Calculated properties

ScSbS3 (space group P21/m) | DD-RSH-CAM with spin-orbit coupling | calculated energy by which the lowest direct gap exceeds the band gap with the DD-RSH-CAM functional 0.42 eV
Pt5InGe (space group P4/mmm), (001) surface, slab: large | RPBE | energy of hydrogen adsorption with the revised Perdew–Burke–Ernzerhof (RPBE) functional -0.34 eV | energy of sulfur adsorption with the revised Perdew–Burke–Ernzerhof (RPBE) functional -1.731 eV | RPBE adsorption energy difference E_ads(H) − E_ads(S) 1.39 eV
Sc2PdAl8 (space group P4/mmm), neutral Sc vacancy | LDA | vacancy-induced Δμ_tot 0.00 μB
DyMn₂Ge₂ (space group I4/mmm, tetragonal) | r2SCAN (remark: 4f moments left out) | net magnetization 0.0 μB/atom
Sr₇W₄O₁₉(201̄) surface (space group C2/m, monoclinic) | r²SCAN+rVV10 | surface formation energy 0.9 J/m²
Sr3Ga3SbSi2O14 (space group P321), start: r²SCAN | GW (G₀W₀@r²SCAN) | calculated band-gap energy 6.5 eV
ZrRh (space group Pnma, orthorhombic) | r2SCAN | density ρ 8.91 g/cm³ | energy relative to competing phases -81 meV per atom | atomisation energy per atom 6.44 eV per atom | density of states at the Fermi level 0.41 per eV per atom
Ag₂GaAlO₄ (space group P2/m, monoclinic) | the study of doping limits (r²SCAN, against HSE06's band edges) | lowest Fermi level attainable by p-type doping, referenced to the VBM -0.61 eV | E_CBM − E_pin for n-type doping 0.24 eV
hibonite (CaAl₁₂O₁₉), (0001) slab | r2SCAN (remark: may be polar) | surface formation energy 1.8 J/m²
Cu2HgSnTe4 (space group I-42m) | the study of doping limits (r²SCAN+rVV10, against HSE06's band edges) | E_CBM − E_pin for n-type doping -0.007 eV | lowest Fermi level attainable by p-type doping, referenced to the VBM -0.08 eV
ReOs(101̄0) surface (space group P6̄m2, hexagonal) | r2SCAN | surface formation energy 3.4 J/m²
LaAuAs₂ (space group Fmm2, orthorhombic) | r2SCAN | atomic volume 23 Å^3/atom